First-principles data

[derived from perturbation theory for the dielectric response (r2SCAN)] ZrTi2S6 in R-3: greatest of the three principal refractive indices = 3.86, largest principal component of the Born dynamical charge on zirconium = 7.47 e